Simulation summary

Crystal & Space group & Case & Theory & Remark & Result \\
\hline
NiAl & Pm-3m & Pd on Al's site & r2SCAN & - & Bader charge on Pd -0.84 e; local magnetic moment on Pd 0.0 Bohr magnetons; trace of the relaxation volume tensor 2.2 Å^3; shortest Pd-Ni interatomic distance 2.60 Å; shortest Pd-Al interatomic distance 2.78 Å \\
tetragonal (P42/nmc) HfO2 with Y on 3.12% of the cation sites and F on 1.56% of the anion sites & - & stress-free, one quasi-random Hf31YO63F cell & PBEsol & not checked against measurements & calculated electronic band gap (counting any defect levels) 4.54 eV \\
an isolated pair of neutral Cs and Au atoms & - & lowest electronic state found, relative to the separate atoms & scalar-relativistic MP2 & not checked against measurements; less sure, as one determinant describes the pair poorly & interaction energy at a separation of 0.8 Å 912.5 eV \\
InGaZnO$_{4}$ in the amorphous phase & - & O atom (bonded to 1 In and 2 Ga; to 1 In and 3 Ga without the defect; 1.86 Å from the defect) at an O vacancy holding one H (charge +1; as H on metal; the missing O was bonded to 2 Ga and 1 Zn; nearest metals Zn at 2.2 Å, Ga at 2.2 Å, Ga at 2.4 Å, Zn at 2.8 Å and Ga at 3.2 Å) & r2SCAN & not checked against measurements; a learned potential made the glass; without the cell's charged background, about 0.2 eV higher per unit of positive charge; with the core hole its sign may differ & O 1s binding energy shift in the initial-state approximation, relative to the O mean in the pristine film 0.16 eV; initial-state chemical shift of the O 1s XPS binding energy from the same atom's defect-free value 0.42 eV \\
elemental silicon & - & B$_{\mathrm{Si}}$-Mn$_{\mathrm{i}}$, charge +1, spin 5/2, about C3v symmetry, nucleus: Si with 1 B at 2.18 Å, 3 Si at 2.37 to 2.48 Å and 1 Mn at 2.60 Å, 2.6 Å from the atom with the most spin, mean of 3 alike & PBEsol on HSE06 geometries & the isotropic part lacks core polarization & Fermi-contact hyperfine coupling a for silicon-29 -1.72 MHz; ²⁹Si anisotropic HFCC A$_{aniso}$ (A∥ = A$_{iso}$ + 2A_aniso) -1.72 MHz \\
Al (fcc) Σ=3 asymmetric tilt boundary, GB planes (441)/(225), rotation axis [1-10] & - & - & r2SCAN & not checked against measurements & interfacial work of separation 1.92 J m⁻² \\
uncovered (0001) face of ruthenium & - & Ru atom (in C14H17Ru; bonded to 10 C) of the adsorbed product of the step Ru(EtCp)2 → C14H17Ru* + H* (Ru(EtCp)2 dissociates at a C-H bond of an ethyl's CH3), 0.99 nm⁻² coverage & r²SCAN ΔSCF on r²SCAN+rVV10 geometries & not checked against measurements; the product may have lower forms; a charge-transfer final state, so the main line may lie higher; less sure for a transition metal in a compound & core-level Ru 3d5/2 binding-energy shift (relative to Ru bonded to 10 C in gaseous Ru(EtCp)2, after adding the adsorbate-free surface's work function) 0.00 eV; final-state (screening) part of the Ru 3d5/2 shift (relative to Ru bonded to 10 C in gaseous Ru(EtCp)2, after adding the adsorbate-free surface's work function) -2.23 eV \\
one Au atom on free-standing monolayer GaSe with one Se vacancy in the upper face & - & at the transition state for passing through & r²SCAN+rVV10 & the highest hop lies on one face, not in the crossing & z − z$_{mid}$, with z$_{mid}$ the mid-plane of the sheet -3.68 Å; Bader charge of Au 0.06 e; Hirshfeld atomic spin moment, Au 0.01 Bohr magnetons; total magnetization 1 Bohr magnetons; nearest-neighbour Au–Se distance 2.45 Å; nearest-neighbour Au–Ga distance 2.67 Å \\
vapor-phase elimination of atomic I from ZrI$_{3}$ to give ZrI$_{2}$ & - & - & CCSD(T)//ωB97X-D3(BJ) & not checked against measurements & BDE(0 K) 3.71 eV \\
TaC & Fm-3m & randomly placed Ta vacancies, 5.8 per 100 lattice sites, or 12% of the Ta sites & PBEsol & some light atoms bonded to each other & DOS at E$_{F}$ 0.27 states/(eV atom) \\
reaction Rh(acac)(CO)2* → Rh(CH3C(O)CHC(CH2)O)(CO)2* + H* on Rh(111) precovered with 10.2 O per nm² & - & 1.57 nm² cell, acac: acetylacetonate & rev-vdW-DF2 & - & length of the breaking C-H bond in the transition state 1.60 Å; absolute value of the transition-state imaginary frequency, frozen slab 859 cm⁻¹; net atomic Bader charges summed over the adsorbate in the transition state 0.30 e; zero-point energy correction to the forward activation energy -0.16 eV \\
pseudomorphic Co film on Rh(111) & - & - & RPBE & the same calculation in r2SCAN+rVV10 missed its lab check on wetting & energy per atom to add ML 1, referenced to strain-free bulk metal (negative if wetting) 0.20 eV; per-atom energy of added monolayer 2 with the unstrained bulk metal as zero 0.03 eV; per-atom energy of added monolayer 3 with the unstrained bulk metal as zero 0.19 eV; energy per unit area to cover the bare substrate with one monolayer taken from the bulk metal 0.49 J m⁻²; E$_{b}$ per atom at 1 ML vs. free atoms (positive = bound) 4.15 eV; subsurface burial energy of the first monolayer, per atom (negative if burial is favored) -0.28 eV \\
niobium monoarsenide & I4$_{1}$md & substrate-free layer, 1.18 nm thick, parallel to the (001) plane, 8-atomic-layer asymmetric slab, ordered O adsorption on the Nb-terminated top side at 8.3 × 10¹⁴ atoms/cm², 300 K, conduction along the high-conductance in-plane <100> axis & RPBE on rescaled r²SCAN geometries & not checked against measurements & width-normalized ballistic conductance 4.90 G₀/nm; ballistic Landauer conductance per cross-sectional area G/A 0.320 ×10¹⁵ S/m²; per-area ballistic conductance ratio (G/A)/(G/A)_bulk 5.98; CRTA conductivity divided by the bulk value at identical τ 5.60; fraction of the adsorbate-free film's ballistic conductance along the same lattice direction 1.16 \\
first transition state encountered when liquid water cleaves the Ge-Si bond of GeH$_{2}$(OH)-SiH$_{3}$ (a cluster representing SiGe) & - & 3 further explicit waters, in pure water, direct path with no adduct; at this point: Ge-O forms, Ge-Si breaks and H transfer & B3LYP-D4/C-PCM & - & r(Ge–Si_leaving) 3.479 Å; absolute value of the imaginary frequency 60 cm⁻¹; r(Ge–O, forming) 1.844 Å; attack angle relative to the bond to the leaving group 171 degrees \\
one N atom replacing one O atom in amorphous In-Ga-Zn oxide (In:Ga:Zn atomic ratio 2:3:1) & - & charge +1, as N bonded to an O, with O bonded to Zn at 1.99 Å, In at 2.13 Å, and N bonded to Ga at 1.96 Å, In at 2.19 Å, In at 2.26 Å & r2SCAN & a learned potential made the glass & d_O-N 1.467 Å; highest harmonic vibrational frequency of the defect atoms (host fixed) 908 cm⁻¹; Bader charge of that O -0.85 e; Bader charge of that N -0.89 e \\
gas-phase dissociative ionization e⁻ + AlH3(NHMe2) → AlH3 + HNMe2⁺ + 2 e⁻ & - & - & ωB97M-V//ωB97X-D3(BJ) & not checked against measurements & thermodynamic energy threshold E$_{thr}$ at 0 K 9.53 eV \\